Computed values

Q: What does HSE06 give for CaMn2Si4O12 [P1]?
A: The high-frequency dielectric constant is 3.23, the optical index n is 1.80, the birefringence magnitude is 0.138, the sub-bandgap reflectance is 0.081 and the electronic polarizability volume is 22.0 Å³ per formula unit.

Q: What does r²SCAN+U give for the lithium chromium molybdenum oxide LiCrMo2O8 [P-1, No. 2] (300 K)?
A: The phonon frequency below which 50% of the heat is carried for a grain size of 100 nm is 60 cm-1 and the phonon frequency below which 90% of the heat is carried for a grain size of 100 nm is 400 cm-1.

Task: estimate the r²SCAN+rVV10 result for the tin telluride Sn2Te5 [C2/m, No. 12] (remark: without LO-TO splitting).
Answer: highest Γ-point phonon frequency 173 cm-1

Task: estimate the r²SCAN+rVV10 result for Al3AsSe3 [Cm, No. 8] (600 K).
Answer: lattice contribution to the thermal conductivity parallel to a 4.1 W/m-K, κ_lat (b axis) 7.3 W/m-K and phonon thermal conductivity parallel to c 3.8 W/m-K

Task: estimate the r²SCAN result for the neodymium palladium phosphide NdPdP [P6_3/mmc, No. 194].
Answer: Tc for a Coulomb pseudopotential of 0.10 with 4f moments neglected 0.00 K and Tc for a Coulomb pseudopotential of 0.16 with 4f moments neglected 0.00 K

Task: estimate the r²SCAN result for SrCaNF [R3m] (remark: signs depend on the cell's orientation).
Answer: d15 -20.3 pC/N, d22 5.2 pC/N, d31 -2.6 pC/N and d33 1.2 pC/N

Task: estimate the r²SCAN+U result for the zinc nickel oxide Zn2Ni3O8 [C2/m, No. 12].
Answer: r.m.s. amplitude of vibration of oxygen parallel to the a axis at 298 K 0.075 Å, u_rms(O) along b at 298 K 0.071 Å and root mean square atomic displacement (O, ∥ c, 298 K) 0.071 Å

Q: What does r²SCAN give for Sr10Al4Si6O [Immm, No. 71]?
A: The Δa/a_0 in percent at a ΔV/V_0 of 1% is 0.34, the percent change in lattice parameter b per 1% change in volume is 0.29 and the Δc/c (%) per 1% ΔV/V is 0.37.